Computed values

Compound  Space group  Case  Theory  Remark  Result
monoclinic RbCrSnSe4  Pm  -  DFT-LDA  doubtful: the moment doesn't fit the electron count, so bands are partly filled on this k-mesh  maximum local spin moment 3.076 Bohr magnetons
chalcopyrite CuBS2  -  In_{B} defect, 1 in 8  MS1  doubtful: it includes the strain energy of another functional's geometry  substitution energy E_sub 0.81 eV
(11-20) rhombohedral MgCdHg3S5 surface  R3m  6.2 Å film  DFT (PBEsol)  -  valence band maximum below the vacuum level 5.70 eV
monoclinic Ti3Nb3Ge4  C2  Sb_{Ge} defect (site 2 of 3), 1 in 12  r2SCAN meta-GGA  -  electronic density of states near the Fermi level (within about 0.4 eV) 0.422 states/eV per atom